crystal  system  method  density of states within about 0.4 eV of the Fermi energy [states/eV per atom]
Cr3Si-type AlMo₃  As substituting for Mo (As_Mo), 1 of 24 replaced  DFT-r2SCAN  0.491